In the lab, unstrained BaS (6-coordinated) shows a bulk modulus of 55.1 GPa.
Q: What does PBE give for BaS (space group Fm-3m) (on the lattice of PbS)?
A: The bulk modulus K is 96 GPa.